Calculated properties

Q: What does B2GP-PLYP-D3(BJ)//ωB97X-D3(BJ) give for the gas-phase dissociative electron attachment e⁻ + SiBr(NMe2) → SiBr⁻ + NMe2 (remark: not checked against measurements)?
A: The thermochemical threshold at 0 K is 2.72 eV.

Task: estimate the transition-state theory on rev-vdW-DF2//r2SCAN+rVV10 result for RuO4 adsorbed on a full inhibitor layer of 1,2,4-triazole (bound by triazole + OH* → C2H2N3* + H2O; 3.4 per nm²) on amorphous SiO2 with 4.1 OH per nm² (1.45 nm² cell, gas at 10 Pa) (remark: not checked against measurements; one patch of a glass that a learned potential made; the slab has a lower form; with estimated vibrations).
Answer: log10 of the equilibrium fractional coverage by the intact molecule at 250 °C, ignoring reactions -8.6

Task: estimate the LAK on r2SCAN geometries result for the Ia-3 phase of In2O3 in which aluminum substitutes for 6.25% of the indium atoms (1.9×10²¹ dopants per cm³) (periodic array of neutral dopants, site beside 6 O, at the undoped r2SCAN lattice, site symmetry -3, no spin-orbit coupling) (remark: not checked against measurements; another form is close in energy, and other methods may prefer it).
Answer: doped-to-undoped conduction band velocity ratio at the filling level for one electron per dopant, corrected for supercell band folding 0.97, Bloch spectral weight of the unfolded CB where EF would lie if each dopant donated one electron 97 %, relative Al weight in conduction-band states at the one-electron-per-dopant filling level 0.8 % and pre-doping CB weight on the replaced atom at EF for 1 e⁻ per dopant 3.5 %

Task: estimate the r2SCAN+rVV10//rev-vdW-DF2 result for Al(CH3)2F* → Al(CH3)2* + F* on Al/Ir-terminated IrAl(110) (remark: the same calculation in rev-vdW-DF2 missed its lab check).
Answer: Ea from the adsorbed reactant 1.17 eV and Ea,app (from the gas-phase reactant) -1.24 eV

Task: estimate the ωB97M-V//ωB97X-D3(BJ) result for gaseous Ru(NH2)2 (name: diamidoruthenium) (remark: a ground state's spin is unsure).
Answer: 2S+1 (ground state) 3

Task: estimate the ωB97M-V/SMD//B3LYP-D4 result for Si–C bond cleavage in the SiC or SiCO cluster model Si(OH)3-CH(SiH3)2 by HF in aqueous solution (3 further explicit waters, etchant at 1 mol/L, associative path) (remark: this method missed its lab check).
Answer: ΔG‡ component at 25 °C from the electronic energy in vacuum 85.3 kJ/mol, ΔΔG‡_solv (continuum model, 25 °C) -10.5 kJ/mol, zero-point energy contribution to the Gibbs free energy of activation at 25 °C 7.8 kJ/mol, ΔH_therm contribution to ΔG‡(25 °C) -1.4 kJ/mol and entropic contribution (−TΔS‡) to the Gibbs free energy of activation at 25 °C 53.6 kJ/mol

Q: What does LDA on r2SCAN+rVV10 geometries give for a vacuum-separated HfO2 (101) slab containing 5 cation planes and constructed from the tetragonal structure (space group P42/nmc) (indexed on a 3.6 × 3.6 × 5.2 Å cell, 1×2 cell, bare) (remark: not checked against measurements)?
A: The E(parent bulk) − E(monoclinic P21/c bulk) is 114.6 meV per cation.

Q: What does r2SCAN with semicore states give for an O atom (bonded to 4 Zn at 1.93 to 1.96 Å) in amorphous Ga-Zn-O with Ga:Zn = 1:5 (defect-free, quenched sample 2) (remark: such values missed their lab check; a learned potential made the glass)?
A: The ¹⁷O C_Q is -1.32 MHz.